First-principles data

crystal & symmetry & theory & remark & result \\
\hline
monoclinic As2 Ge1 Mg1 O8 & C2/m & DFT-PBEsol & doubtful & directionally averaged hole effective mass (harmonic mean) 1.963 m₀ \\
monoclinic Bi2 F1 In1 O4 & C2/m & DFT-PBEsol & - & directionally averaged hole effective mass (harmonic mean) 1.278 m₀; Hill shear modulus 27.43 GPa; E_Hill 75.62 GPa; Poisson's ratio (Hill) 0.378; polycrystalline P-wave velocity 3.903 km s⁻¹ \\
triclinic O12 Pb3 Sn5 & P1 & r2SCAN+rVV10 & doubtful & directionally averaged hole effective mass (harmonic mean) 1.418 m₀ \\
Hf2CN4 & P-3m1 & DFT-PBEsol & - & directionally averaged hole effective mass (harmonic mean) 1.341 m₀; Hill shear modulus 33.15 GPa; E_Hill 93.62 GPa; C11 234.7 GPa; C12 165.4 GPa \\